Simulation summary

Bi$_7$Hf$_4$Sb (I-42m) | r²SCAN | energy of mixing from HfSb2 and HfBi2 in the P4/nmm structure: -2.954 meV/atom